Computed values

Compound & Symmetry & Theory & Remark & E$_f$ [eV/atom] \\
\hline
ordered KSe$_{0.75}$S$_{0.25}$ & P3m1 & AM05 & - & -0.9 \\
Ni$_3$InAl$_2$ & P4/mmm & r2SCAN+rVV10 & - & -0.5 \\
BaCaBO3F & P-6 & RPA@r2SCAN & - & -3.3 \\
Sn$_4$Ge$_7$C & P3m1 & GGA-PBEsol & - & 0.4 \\
TiMo$_2$Pt & P4$_2$/mmc & SCAN+rVV10 & doubtful: it includes the strain energy of another functional's geometry & -0.5 \\
HfTa5N6 & P-6m2 & optB86b-vdW & - & -1.4 \\
Ni$_2$AuAl & P4/mmm & r2SCAN meta-GGA & - & -0.4 \\
ScMn$_2$Si$_2$ & I4/mmm & r2SCAN meta-GGA & doubtful & -0.6 \\
TiMnSn$_2$O$_8$ & Immm & r2SCAN meta-GGA & - & -2.2 \\
KCdCl$_2$Br & P4/mmm & SCAN+rVV10 & - & -1.6 \\
Mg$_3$Cu$_2$Se$_5$ & R$\bar{3}$m & SOGGA & - & -0.7 \\
CsRbMg$_2$Sb$_2$ & P4mm & GGA-PBEsol & - & -0.6 \\